1. CdNa<sub>2</sub>Ge<sub>2</sub>Se<sub>6</sub> (Cc, #9), on the r2SCAN+rVV10 structure: HSE06 with spin-orbit coupling calculated band-gap energy 2.39 eV
2. CsSbS<sub>2</sub> (P2<sub>1</sub>/c, #14), on the r2SCAN+rVV10 structure: G0W0 from PBE calculated band-gap energy 2.92 eV